* atomic O adsorbed on Mo(321) precovered with 10.8 O per nm², 1.67 nm² cell: rev-vdW-DF2 (remark: this method missed its lab check on clean surfaces) reaction energy of formation from gaseous H2O and gaseous H2 -1.19 eV
* atomic H adsorbed on Si-terminated CoSi2(111) precovered with 1.8 PF3 per nm², 1.12 nm² cell: rev-vdW-DF2 (remark: this method missed its lab check on clean surfaces) formation energy referenced to gas-phase H2 -0.27 eV, E_ads − E_ads(clean surface), positive if weaker 0.08 eV
* H interstitial near the interfaces of ZrO2 on SiO2 on Si(001), 0.4 Å into the amorphous ZrO2 from interface 2, the first interface of SiO2 with ZrO2, bonded to 1 O at charge +1, bonded to 2 Zr at charge -1, Fermi level at the VBM of Si, against H2 molecules: HISS (remark: one site in one model; the H stays a proton, with its electrons on the stack's own atoms; not checked against measurements) formation energy of the 0 charge state 1.19 eV
* V_Ga near the interface of SiO2 on polar GaN surfaces, GaN side of interface 1, 6.0 Å in, Ga-face GaN(0001) in contact with SiO2, bonded to 4 N, E_F at VBM of GaN, against α-Ga: HISS (remark: one site in one model; a hybrid's energy for a metal is a doubtful reference; not checked against measurements) formation energy of the 0 charge state 8.13 eV, formation energy of the -1 charge state 9.77 eV
* vacant Si site near the boundary between Al2O3 and a Si(001) substrate, 4.6 Å inside the Si at interface 1, the upper (001) face against Al2O3, a site bonded to 4 Si, Fermi level at Si VBM, with Si as reservoir: DFT-r2SCAN (remark: one site in one model; a nearby site is lower; a lower state of another sort isn't counted; includes a wider rearrangement of the stack; not converged with the cell's size; not checked against measurements) formation energy of the 0 charge state 3.23 eV, formation energy of the -1 charge state 3.95 eV
* CC(O)CHC(CF2)O adsorbed on Al/Cu-terminated η2-CuAl(001) (axes b < c < a): RPBE//rev-vdW-DF2 (remark: the same calculation in rev-vdW-DF2 missed its lab check) formation energy w.r.t. CH4(g) + H2O(g) + HF(g) + H2(g) 9.01 eV
* O interstitial in amorphous In-Ga-Zn-O (In:Ga:Zn = 5:1:3), site-averaged, E_F at the CBM, relative to ½O2: DFT-HSE06 (remark: a learned potential made the glass; not checked against measurements, and a related check on crystals missed) energy required to form the defect in charge state -2 -0.62 eV
* Al at the Si site near the SiO2-on-Al0.25Ga0.75N polar-face interfaces, 5.7 Å into the amorphous SiO2 from interface 2, the N face, (000-1), of Al0.25Ga0.75N against SiO2, at a site bonded to 4 O, Fermi level at the VBM of Al0.25Ga0.75N, against fcc Al and Si: HISS (remark: one site in one model; a hybrid's energy for a metal is a doubtful reference; not checked against measurements) formation energy of the +1 charge state 1.72 eV, formation energy of the 0 charge state 2.68 eV, formation energy of the -1 charge state 3.63 eV
* O interstitial near the interfaces of HfO2 on SiO2 on Si(001), 0.1 Å into the amorphous SiO2 from interface 2, the first interface of SiO2 with HfO2, bonded to 1 Hf + 1 O + 1 Si at charge 0, bonded to 1 Hf + 1 Si at charge -2, Fermi level at the VBM of Si, against O2 molecules: DFT-HSE06 (remark: one site in one model; not checked against measurements) formation energy of the 0 charge state 1.06 eV
* interstitial H near the interface of SiO2 on 4H-SiC(11-20), 2.2 Å into the amorphous SiO2 from interface 1, bonded to 1 O at charge +1, bonded to 1 O at charge -1, Fermi level at the VBM of 4H-SiC, against H2 molecules: DFT-HSE06 (remark: one site in one model; includes a wider rearrangement of the stack; the defect moves or rebonds away from this site; its depth differs with its charge; not checked against measurements) formation energy of the +1 charge state -4.15 eV
* a Ge vacancy near the interface of HfO2/SiO2 on Si0.5Ge0.5(001) strained to Si, 1.7 Å into the Si0.5Ge0.5 from interface 1, the upper (001) face of Si0.5Ge0.5 against SiO2, at a site bonded to 4 Si, Fermi level at the VBM of Si0.5Ge0.5, against Ge: HISS (remark: one site in one model; the defect moves or rebonds away from this site; not converged with the cell's size; not checked against measurements) formation energy of the +1 charge state 4.05 eV
* interstitial H near the Al2O3/In-terminated InP(001) interface, 0.5 Å into the amorphous Al2O3 from interface 2, the lower cation-terminated (001) face of InP against Al2O3, bonded to 1 O at charge +1, Fermi level at the VBM of InP, against H2 molecules: DFT-HSE06 (remark: one site in one model; includes a wider rearrangement of the stack; not checked against measurements) formation energy of the +1 charge state -1.89 eV
* interstitial O near the interface of nitrided SiO2 on Si(110), 9.4 Å into the Si from interface 2, bonded to 2 Si at charge 0, Fermi level at the VBM of Si, against O2 molecules: HISS (remark: one site in one model; not checked against measurements) formation energy of the 0 charge state -2.99 eV
* SiH2CH3 adsorbed on Ni/Si-terminated NiSi(111) precovered with 5.2 CH3 per nm², 1.16 nm² cell: RPBE//rev-vdW-DF2 (remark: the same calculation in rev-vdW-DF2 missed its lab check on clean surfaces) formation energy (gas-phase references: CH4, SiH4, H2) 0.90 eV, E_ads − E_ads(clean surface), positive if weaker 1.05 eV
* SiH3SiH2SiH2 adsorbed on Si-terminated IrSi(011) (axes b < a < c) precovered with 5.1 F per nm², simulation cell of 1.57 nm² in the surface plane: rev-vdW-DF2 (remark: this method missed its lab check on clean surfaces) reaction energy of formation from gaseous SiH4 and gaseous H2 -1.59 eV
* interstitial Zn near the interface of a-SiO2 on a-InGaZnO4 (interface model 2), 0.0 Å into the amorphous InGaZnO4 from interface 1, bonded to 4 O at charge +2, Fermi level at the VBM of amorphous InGaZnO4, against hcp Zn: DFT-HSE06 (remark: one site in one model; includes a wider rearrangement of the stack; the defect moves or rebonds away from this site; not converged with the cell's size; a hybrid's energy for a metal is a doubtful reference; not checked against measurements) formation energy of the +2 charge state -4.87 eV
* In on Al's site near the interface of amorphous Al2O3 on amorphous InGa3Zn2O8, 2.3 Å into the amorphous Al2O3 from interface 2, at a site bonded to 4 O, Fermi level at the VBM of amorphous InGa3Zn2O8, against tetragonal In and fcc Al: DFT-HSE06 (remark: one site in one model; a hybrid's energy for a metal is a doubtful reference; not checked against measurements) formation energy of the +2 charge state 1.92 eV, formation energy of the +1 charge state 3.31 eV, formation energy of the 0 charge state 4.43 eV
* SiCl2N(CH3)2 adsorbed on Mo/Si-terminated tetragonal MoSi2(110): RPBE//rev-vdW-DF2 (remark: the same calculation in rev-vdW-DF2 missed its lab check; some starts fell apart, so it may be short-lived) formation energy with gas-phase CH4, NH3, SiH4, HCl and H2 molecules as reference 0.09 eV
* Rh(cyclo[CCHCHCHCH])* on Rh(100): RPBE//rev-vdW-DF2 (remark: the same calculation in rev-vdW-DF2 missed its lab check; an adsorbate's ring lies on the surface, and has nearly left its metal) formation energy E_f with respect to solid rhodium and gaseous CH4 and H2 6.63 eV
* Ga on Hf's site near the interface of amorphous HfO2 on amorphous InGa3Zn2O8, 5.8 Å into the amorphous HfO2 from interface 2, at a site bonded to 7 O, Fermi level at the VBM of amorphous InGa3Zn2O8, against α-Ga and hcp Hf: DFT-r2SCAN (remark: one site in one model; includes a wider rearrangement of the stack; not checked against measurements) formation energy of the -1 charge state 7.08 eV
* SiH3SiHSiH3 on Si-terminated NbSi2(10-12) with 7.8 preadsorbed CH3O per nm², simulation cell of 1.53 nm² in the surface plane: optB88-vdW//rev-vdW-DF2 (remark: the same calculation in rev-vdW-DF2 missed its lab check on clean surfaces; the surface itself rearranges; the layer rearranges into a higher form than its reference, and a lower one may exist) reaction energy of formation from gaseous SiH4 and gaseous H2 0.89 eV
* CH3CH2O adsorbed on Ir(111) precovered with 2.9 CH2CHCH2 per nm², 1.03 nm² cell: r2SCAN+rVV10//rev-vdW-DF2 (remark: the same calculation in rev-vdW-DF2 missed its lab check on clean surfaces; the layer rearranges into a higher form than its reference, and a lower one may exist) formation energy (gas-phase references: CH4, H2O, H2) 1.71 eV, E_ads − E_ads(clean surface), positive if weaker 0.22 eV
* vacant C site near the interface of Al2O3 on 4H-SiC(0001), 1.4 Å into the 4H-SiC from interface 1, the Si face, (0001), of 4H-SiC against Al2O3, at a site bonded to 4 Si, Fermi level at the VBM of 4H-SiC, against graphite: DFT-r2SCAN (remark: one site in one model; not checked against measurements) formation energy of the 0 charge state 4.53 eV, formation energy of the -1 charge state 7.15 eV, formation energy of the -2 charge state 9.49 eV
* MoP adsorbed on Mo/N-terminated β-Mo2N(001): RPBE//rev-vdW-DF2 (remark: the same calculation in rev-vdW-DF2 missed its lab check) formation energy E_f with respect to solid molybdenum and gaseous PH3 and H2 0.00 eV
* N on O's site near the interface of amorphous HfO2 on amorphous In3GaZn2O8, 0.5 Å into the amorphous In3GaZn2O8 from interface 1, at a site bonded to 1 Ga + 1 Hf + 1 Zn, Fermi level at the VBM of amorphous In3GaZn2O8, against N2 molecules and O2 molecules: DFT-HSE06 (remark: one site in one model; includes a wider rearrangement of the stack; not checked against measurements) formation energy of the -1 charge state 6.82 eV
* Pt(CO)(ads) on Pt(111): r2SCAN+rVV10//rev-vdW-DF2 (remark: the same calculation in rev-vdW-DF2 missed its lab check) formation energy referenced to solid Pt and gas-phase CH4, H2O and H2 1.89 eV
* CN surface species on a NiAl(100) slab with aluminum termination: optB88-vdW//rev-vdW-DF2 (remark: the same calculation in rev-vdW-DF2 missed its lab check) formation energy (gas-phase references: CH4, NH3, H2) 1.31 eV
* interstitial O in non-crystalline In-Zn oxide of metal ratio In:Zn = 5:1, site where it relaxes to a peroxide ion at charge 0, O bonded to In (2.13, 2.21 Å) and its partner O to In (2.14, 2.33, 2.63 Å), E_F at the conduction band bottom, against ½O2: HISS (remark: a learned potential made the glass; not checked against measurements, and a related check on crystals missed; one site in one model; includes a lasting rearrangement of the glass) energy required to form the defect in charge state -2 -0.78 eV
* SiH2Cl adsorbed on Si-terminated Mo3Si(110) precovered with 14.8 F per nm², 1.35 nm² cell: r2SCAN+rVV10//rev-vdW-DF2 (remark: the same calculation in rev-vdW-DF2 missed its lab check on clean surfaces; the surface itself rearranges; the layer rearranges into a lower form than its reference; the layer has a lower arrangement that the search missed; may include a further rebuilding of the surface) formation energy (gas-phase references: SiH4, HCl, H2) -0.90 eV, E_ads − E_ads(clean surface), positive if weaker 1.12 eV
* interstitial H atom near the interface of Al2O3 with In0.5Ga0.5As(110), 8.0 Å into the In0.5Ga0.5As from interface 2, the lower (110) face of In0.5Ga0.5As against Al2O3, bonded to 1 As at charge +1, bonded to 1 Ga at charge -1, Fermi level at the VBM of In0.5Ga0.5As, against H2 molecules: HISS (remark: one site in one model; not checked against measurements) formation energy of the 0 charge state 1.86 eV
* HCO adsorbate on Ru(0001) predosed with 2.9 tmm per square nanometre, 1.02 nm² cell, tmm: trimethylenemethane: RPBE//rev-vdW-DF2 (remark: the same calculation in rev-vdW-DF2 missed its lab check on clean surfaces; an adsorbed state may be short-lived) formation energy (gas-phase references: CH4, H2O, H2) 2.55 eV, E_ads − E_ads(clean surface), positive if weaker 0.67 eV
* Cp adsorbed on Si/Ti-terminated Ti5Si3(0001): rev-vdW-DF2 (remark: this method missed its lab check; the program warned about an electronic state) reaction energy of formation from gaseous CH4 and gaseous H2 3.70 eV